Simulation summary

## Al5Rh2 (P63/mmc), Ge replacing Al (next to 6 Al and 6 Rh), 1 in 20
mBEEF results
substitution energy: 1.6 eV

## Nb5Se4 (I4/m), Hf replacing Nb (12-fold site), 1 in 15
r2SCAN+SOC results
remark: doubtful: it includes the strain energy of another functional's geometry
substitution energy: -0.2 eV

## Nb2Pd9Bi (P4/mmm), W substituting for Nb, 1 in 4
HSE06 hybrid DFT results
substitution energy: 2.3 eV

## L10 FeNi (P4/mmm), W replacing Fe, 1 in 16
DFT (PBEsol) results
substitution energy: 0.1 eV

## ordered Ta0.5Nb0.5Ru2Rh (P4/mmm), Ti replacing Nb, 1 in 4
r2SCAN meta-GGA results
substitution energy: -0.2 eV

## Al3Co4Ti2 (P-3m1), Si replacing Al (14-fold site), 1 in 12
r2SCAN meta-GGA results
remark: doubtful
substitution energy: 0.2 eV

## delafossite CuLaO2, Mo replacing La, 1 in 13
r2SCAN meta-GGA results
remark: doubtful: it includes the strain energy of another functional's geometry
substitution energy: 6.0 eV

## HfGe (Fm-3m), Si replacing Ge, 1 in 16
MACE-MPA-0 (machine-learned potential) results
substitution energy: 0.1 eV